DFT-HSE06 gives C on S's site next to a vacancy of W in 2H-WS2 (P63/mmc) (2H polytype, at the measured lattice, charge 0, C1 symmetry) a mean distance from C to 3 S neighbours (for the defect's C) of 1.788 Å.